Computed values

When Ge3Si2Sn3 (Cm) (+0.5% equibiaxial strain in (001)) is calculated with HSE06, the unit-cell parameter a is 8.436 Å, the cell length b is 8.445 Å, the c-axis length is 7.256 Å, the crystallographic density D_x is 4.968 g/cm3, the average distance from each atom to its closest neighbor is 2.483 Å and the shortest Si–neighbor distance in the first coordination shell is 2.381 Å.
When Ba3Mg2Cu2Bi4 (P-3m1) is calculated with r2SCAN, the unit-cell parameter a is 4.786 Å, the c-axis length is 17.87 Å, the crystallographic density D_x is 6.666 g/cm3, the average distance from each atom to its closest neighbor is 3.045 Å, the shortest Ba–neighbor distance in the first coordination shell is 3.554 Å and the d_max from Ba to its first coordination shell is 3.653 Å.
We ran HSE06+D3 on Ga2In4SSe5 (P3m1) (+1.2% [1-100] uniaxial strain) and found that its unit-cell parameter a is 3.933 Å, its c-axis length is 25.09 Å, its crystallographic density D_x is 5.103 g/cm3, its average distance from each atom to its closest neighbor is 2.561 Å, its shortest S–neighbor distance in the first coordination shell is 2.522 Å and its d_max from S to its first coordination shell is 2.529 Å.
We ran HSE06 on MgS4Se2Zn5 (P3m1) (external pressure of 3 GPa) and found that its unit-cell parameter a is 3.864 Å, its c-axis length is 19.09 Å, its crystallographic density D_x is 4.288 g/cm3, its average distance from each atom to its closest neighbor is 2.351 Å, its shortest Mg–neighbor distance in the first coordination shell is 2.415 Å and its d_max from Mg to its first coordination shell is 2.457 Å.